Simulation summary

InGa2N3 (space group Cmc21) / r2SCAN, averaged at 300 K, over all directions / average effective mass of holes: 1.52 mₑ